DFT results

Compound	Case	Theory	Remark	Result
an O vacancy holding two H in amorphous In-Ga-Zn oxide (In:Ga:Zn = 3:1:2)	mean over sites	r²SCAN + transition-state theory	a learned potential made the glass; not checked against measurements; in r2SCAN it would probably ionise first at some sites	log10 hopping rate [s⁻¹], easiest (lowest-Ea) H hop among metals, charge 0, 100 °C 1.9; log10 hopping rate [s⁻¹], easiest (lowest-Ea) H hop among metals, charge 0, 250 °C 4.9; log10 hopping rate [s⁻¹], easiest (lowest-Ea) H hop among metals, charge 0, 400 °C 6.6
interstitial H2 in amorphous Ga-Zn-O (Ga:Zn = 5:1)	averaged over sites lining the voids	HSE06 + transition-state theory with r²SCAN prefactors	a learned potential made the glass; not checked against measurements	decimal logarithm of the per-second rate of the lowest-barrier step from H2 to a metal-bonded H plus a hydroxyl group at 100 °C, charge 0 0.6; decimal logarithm of the per-second rate of the lowest-barrier step from H2 to a metal-bonded H plus a hydroxyl group at 250 °C, charge 0 3.8; decimal logarithm of the per-second rate of the lowest-barrier step from H2 to a metal-bonded H plus a hydroxyl group at 400 °C, charge 0 5.6